Simulation summary

Q: What does DFT-r2SCAN give for Cu3Ir2Sc4 (space group P-3m1, no. 164)?
A: The ρλ product along the least favorable axis is 18.9 ×10⁻¹⁶ Ω m².

Task: estimate the DFT-r2SCAN result for Al2Pd8V (space group C2/m, no. 12).
Answer: ρλ product along the least favorable axis 26.6 ×10⁻¹⁶ Ω m²

Q: What does r2SCAN+U give for Bi2NiSbO8 (space group Cmmm)?
A: The ρλ product along the least favorable axis is 109 ×10⁻¹⁶ Ω m².

Task: estimate the DFT-r2SCAN result for GaMn4Ti3 (space group P4/mmm, no. 123).
Answer: ρλ product along the least favorable axis 191 ×10⁻¹⁶ Ω m²